Calculated properties

| crystal | symmetry | method | volume [Å³/atom] |
|---|---|---|---|
| Li2BaAsP | I4mm | GGA-PBEsol | 21 |